At the G0W0 from r²SCAN level, orthorhombic GeO2 (Pbcn) (start: r²SCAN, carriers: holes) shows a hole mass by G0W0, in the lightest direction of 0.99 mₑ, a hole mass by G0W0, in the heaviest direction of 8.93 mₑ, an assured density-of-states mass of the holes by G0W0 of 4.36 mₑ, a complexity factor of the holes by G0W0 of 3.0 and an assured complexity factor of the holes by G0W0 of 2.9.
At the G0W0 from r²SCAN level, Ga2SbAs (Pmn21) (start: r²SCAN, carriers: holes) shows a hole mass by G0W0, in the lightest direction of 0.08 mₑ, a hole mass by G0W0, in the heaviest direction of 0.58 mₑ, an assured density-of-states mass of the holes by G0W0 of 0.21 mₑ, a complexity factor of the holes by G0W0 of 1.2 and an assured complexity factor of the holes by G0W0 of 1.2.
At the G0W0 from r²SCAN level, trigonal GaIn3Ba2P4 (P3m1) (start: r²SCAN, carriers: holes) shows a hole mass by G0W0, in the lightest direction of 0.08 mₑ, a hole mass by G0W0, in the heaviest direction of 0.45 mₑ, an assured density-of-states mass of the holes by G0W0 of 0.24 mₑ, a complexity factor of the holes by G0W0 of 1.6 and an assured complexity factor of the holes by G0W0 of 1.6.
At the G0W0 from r²SCAN level, trigonal W7Te12S14 (P3) (start: r²SCAN, carriers: holes) shows a hole mass by G0W0, in the lightest direction of 0.61 mₑ, a hole mass by G0W0, in the heaviest direction of 7.68 mₑ, an assured density-of-states mass of the holes by G0W0 of 4.02 mₑ, a complexity factor of the holes by G0W0 of 9.8 and an assured complexity factor of the holes by G0W0 of 9.8.
According to G0W0 from r²SCAN, Ca2Sb2O7 (Imma) (start: r²SCAN, carriers: holes) has a hole mass by G0W0, in the lightest direction of 1.72 mₑ, a hole mass by G0W0, in the heaviest direction of 9.04 mₑ, an assured density-of-states mass of the holes by G0W0 of 3.72 mₑ, a complexity factor of the holes by G0W0 of 2.3 and an assured complexity factor of the holes by G0W0 of 2.3.
At the G0W0 from r²SCAN level, beta-Mg3As2 (start: r²SCAN, carriers: holes) shows a hole mass by G0W0, in the lightest direction of 0.13 mₑ, a hole mass by G0W0, in the heaviest direction of 1.32 mₑ, a density-of-states mass of the holes by G0W0 of 0.56 mₑ, an assured density-of-states mass of the holes by G0W0 of 0.56 mₑ, a complexity factor of the holes by G0W0 of 2.3 and an assured complexity factor of the holes by G0W0 of 2.3.